According to transition-state theory on r2SCAN+rVV10, (1-ethyl-1,4-cyclohexadiene)(ethylbenzene)ruthenium adsorbed on a full inhibitor layer of pyridine (bound by pyridine → C5H4N* + ½ H2; 4.5 per nm²), less one molecule per cell, on pristine TiN(100) (1.78 nm² cell) (remark: not checked against measurements; its electronic state is in doubt; with estimated vibrations) has a base-10 logarithm of the rate constant for desorption of the intact molecule in s⁻¹ at 150 °C of 12.7.

At the transition-state theory on optB88-vdW//r2SCAN+rVV10 level, PCl3 adsorbed on Cl-terminated Si(100)-(2×1), one Cl per surface dimer atom (1.18 nm² cell) (remark: not checked against measurements) shows a base-10 logarithm of the rate constant for desorption of the intact molecule in s⁻¹ at 150 °C of 12.5.

At the transition-state theory on rev-vdW-DF2//r2SCAN+rVV10 level, tricarbonyl(trimethylenemethane)ruthenium adsorbed on a full inhibitor layer of 3-hexyne (bound by hexyne + H* → C6H11*; 2.5 per nm²) on amorphous HfO2 with 6.7 OH/nm² (1.19 nm² cell) (remark: not checked against measurements; one patch of a glass that a learned potential made; with estimated vibrations) shows a base-10 logarithm of the rate constant for desorption of the intact molecule in s⁻¹ at 150 °C of 12.2.

According to transition-state theory on HSE06-D3(BJ)//r2SCAN+rVV10, Mo(CO)6 adsorbed on a full inhibitor layer of butyl(dimethylamino)dimethylsilane (bound by SiMe2(nBu)(NMe2) + H* → SiC6H15* + C2H7N; 2.1 per nm²) on amorphous SiO2 with 4.1 OH/nm² (1.45 nm² cell) (remark: not checked against measurements; one patch of a glass that a learned potential made; the slab has a lower form; with estimated vibrations) has a base-10 logarithm of the rate constant for desorption of the intact molecule in s⁻¹ at 150 °C of 11.6 and a base-10 logarithm of the rate constant for desorption of the intact molecule in s⁻¹ at 250 °C of 12.6.

According to transition-state theory on r2SCAN+rVV10, bis(ethylbenzene)molybdenum adsorbed on a full inhibitor layer of butylphosphonic acid (bound by BuPO3H2 → PC4H10O3* + ½ H2; 5.4 per nm²) on pristine W(110) (1.48 nm² cell) (remark: not checked against measurements; with estimated vibrations) has a base-10 logarithm of the rate constant for desorption of the intact molecule in s⁻¹ at 150 °C of 12.1.

At the transition-state theory on HSE06-D3(BJ)//r2SCAN+rVV10 level, HfCl4 adsorbed on a full inhibitor layer of acetylacetone (enol) (bound by Hacac + OH* → C5H7O2* + H2O; 2.8 per nm²) on Cu2O(100) with a bridging OH density of 5.6 nm⁻², as a model of the native oxide on Cu (1.43 nm² cell) (remark: not checked against measurements; with estimated vibrations) shows a base-10 logarithm of the rate constant for desorption of the intact molecule in s⁻¹ at 150 °C of 12.6.

At the transition-state theory on HSE06-D3(BJ)//r2SCAN+rVV10 level, HfCl4 adsorbed on a full inhibitor layer of ethanol (bound by EtOH + OH* → C2H5O* + H2O; 4.7 per nm²) on amorphous Ta2O5 with 4.7 OH/nm² (1.27 nm² cell) (remark: not checked against measurements; one patch of a glass that a learned potential made; the slab has a lower form; with estimated vibrations) shows a base-10 logarithm of the rate constant for desorption of the intact molecule in s⁻¹ at 150 °C of 11.1, a base-10 logarithm of the rate constant for desorption of the intact molecule in s⁻¹ at 250 °C of 12.1 and a base-10 logarithm of the rate constant for desorption of the intact molecule in s⁻¹ at 350 °C of 12.8.

At the transition-state theory on rev-vdW-DF2//r2SCAN+rVV10 level, dichlorobis(cyclopentadienyl)hafnium adsorbed on a full inhibitor layer of butanethiol (bound by BuSH → C4H9S* + ½ H2; 5.7 per nm²), less one molecule per cell, on pristine Ru(0001) (1.57 nm² cell) (remark: not checked against measurements; with estimated vibrations) shows a base-10 logarithm of the rate constant for desorption of the intact molecule in s⁻¹ at 150 °C of 12.5.

According to transition-state theory on optB88-vdW//r2SCAN+rVV10, (cyclopentadienyl)tris(dimethylamido)hafnium adsorbed on a full inhibitor layer of butylamine (bound by BuNH2 → C4H10N* + ½ H2; 6.1 per nm²) on bare Cu(111) (1.48 nm² cell) (remark: not checked against measurements; with estimated vibrations) has a base-10 logarithm of the rate constant for desorption of the intact molecule in s⁻¹ at 150 °C of 12.5.

At the transition-state theory on ωB97M-V//r2SCAN+rVV10 level, (dimethylamino)trimethylsilane adsorbed on β-Si3N4(0001) (surface groups per nm²: 6.0 Si-H, 6.0 NH) (1.50 nm² cell) (remark: not checked against measurements) shows a base-10 logarithm of the rate constant for desorption of the intact molecule in s⁻¹ at 150 °C of 11.0 and a base-10 logarithm of the rate constant for desorption of the intact molecule in s⁻¹ at 250 °C of 12.3.

At the transition-state theory on r2SCAN+rVV10 level, bis(tert-butylimido)bis(dimethylamido)molybdenum adsorbed on a full inhibitor layer of bis(dimethylamino)dimethylsilane (bound by SiMe2(NMe2)2 → SiC6H17N2* + ½ H2; 2.0 per nm²) on bare Mo(110) (1.54 nm² cell) (remark: not checked against measurements; with estimated vibrations) shows a base-10 logarithm of the rate constant for desorption of the intact molecule in s⁻¹ at 150 °C of 11.9.

At the transition-state theory on HSE06-D3(BJ)//r2SCAN+rVV10 level, H2 adsorbed on a full inhibitor layer of aniline (bound by aniline + OH* → C6H6N* + H2O; 2.3 per nm²) on hydroxylated m-ZrO2(-111) with 4.5 bridging OH/nm² (1.33 nm² cell) (remark: r2SCAN+rVV10 missed its lab check on layers' densities and losses) shows a base-10 logarithm of the rate constant for desorption of the intact molecule in s⁻¹ at 150 °C of 12.8, a base-10 logarithm of the rate constant for desorption of the intact molecule in s⁻¹ at 250 °C of 12.8, a base-10 logarithm of the rate constant for desorption of the intact molecule in s⁻¹ at 350 °C of 12.9 and a base-10 logarithm of the rate constant for desorption of the intact molecule in s⁻¹ at 450 °C of 12.9.

At the transition-state theory on HSE06-D3(BJ)//r2SCAN+rVV10 level, MoO2Cl2 adsorbed on a full inhibitor layer of benzotriazole (bound by benzotriazole + OH* → C6H4N3* + H2O; 3.6 per nm²) on amorphous Al2O3 with 7.2 OH per nm² (1.11 nm² cell) (remark: not checked against measurements; one patch of a glass that a learned potential made; the slab has a lower form; with estimated vibrations) shows a base-10 logarithm of the rate constant for desorption of the intact molecule in s⁻¹ at 250 °C of 12.0 and a base-10 logarithm of the rate constant for desorption of the intact molecule in s⁻¹ at 400 °C of 13.0.